Simulation summary

Sc4Bi3Te (space group Pmm2, #25) by r2SCAN+rVV10 → shear modulus 40 GPa, Young's modulus 100 GPa